DFT results

[B3LYP-D4/C-PCM with no outer waters] [RuF3(H2O)3]- (solvent: water), singlet state, octahedral geometry: largest harmonic wavenumber = 3802 cm^-1
[RPBE-D3//r2SCAN+rVV10] (benzene)(1,3-cyclohexadiene)ruthenium adsorbed on 4H-SiC(0001), with one OH on each top Si atom, adsorbed as the whole molecule, 1.02 per square nanometre (remark: not checked against measurements; an idealized termination): adsorption energy (negative if bound) = -0.60 eV